First-principles data

We ran r2SCAN meta-GGA on NbTa2Ti [F-43m] and found that its N_3d(EF) of Ti in states/(eV·Ti atom) is 1.43, its N_5d(EF) of Ta in states/(eV·Ta atom) is 1.08 and its N_4d(EF) of Nb in states/(eV·Nb atom) is 1.14.